## Si dangling bond back-bonded to three O atoms near the interface of SiO₂ on Si₀.₇₅Ge₀.₂₅(110) strained to Si, 4.3 Å into the amorphous SiO2 from interface 2, total charge 0, reaction: Si• + HCl → Si-Cl + H
HSE06 results
remark: one path at one site in one model; an end point may not be fully relaxed; a higher saddle may be missing; not checked against measurements
energy at the top of the minimum-energy path relative to the unreacted neutral dangling bond and isolated HCl: 1.55 eV